Simulation summary

CrNi9Al2 (P4/mmm) by DFT (r2SCAN) → theoretical energy gap 0.00 eV